Computed values

We ran DD-r2SCAN on the (C_{O}–H_{i}) defect complex in β-gallium sesquioxide (minimum-energy configuration at every charge state) (remark: not checked against measurements) and found that its V_rel (q = -1, E_F = VBM) is 8.2 Å3, its Ω_rel for q = -1 with E_F at the conduction-band minimum is 1.1 Å3, its strain derivative of the defect formation energy, dE_f/dε, for biaxial tension in the (001) plane, q = -1, E_F at the VBM is -132 meV/% and its strain sensitivity of the charged-state formation energy at the VBM, q = -1, uniaxial tensile stress along [100], signed per unit tensile strain is -41 meV/%.
When an O vacancy (charge +1; the missing O was bonded to 3 In; nearest metals In at 2.0 Å, In at 2.1 Å, In at 2.3 Å, In at 3.3 Å and Ga at 3.6 Å) in amorphous In-Ga-Zn oxide (In:Ga:Zn = 3:1:1) is calculated with HSE06 (remark: not checked against measurements; a learned potential made the glass; it may ionize in a larger cell), the E_q − ½(E_(q−1) + E_(q+1)) (> 0: charge state q never stable) is 0.53 eV.
When a 3-atom Rh cluster on hydroxylated α-Al2O3(0001), with 15.3 bridging OH per nm² (lowest form found, unreacted with the surface) is calculated with rev-vdW-DF2 (remark: the same calculation in r2SCAN+rVV10 missed its lab check; a cluster changed between flat and heaped in this method; the flat form isn't level), the cluster binding energy per atom vs. separated adatoms on the surface (positive = bound) is 1.52 eV, the binding energy of one atom to the rest of the adsorbed cluster, relative to an isolated adatom (positive if bound) is 2.59 eV, the E/atom above the bulk metal is 3.22 eV and the mean adsorption energy per atom relative to free atoms (positive = exothermic) is 2.90 eV.
When the reaction O-AlCl2* + H2O → O-AlCl(OH)* + HCl (co-reactant's ligand exchange; following O-H* + AlCl3 → O-AlCl2* + HCl; the grafted Al is bonded to one O and one OH of the surface) on amorphous InGaZnO4 with 6.9×10¹⁴ OH/cm² (cell cross-section 1.16 nm² parallel to the surface) is calculated with transition-state theory on rev-vdW-DF2//r2SCAN+rVV10 (remark: r2SCAN+rVV10 missed its lab check on barriers; a higher saddle may lie on the way; one patch of a glass that a learned potential made; the barrier may be largely the molecule's release from another site; the products lie above the transition state), the log10 k (s⁻¹) for barrier crossing from the adsorbed state, 300 °C is 5.6 and the log10 k (s⁻¹) for barrier crossing from the adsorbed state, 400 °C is 6.6.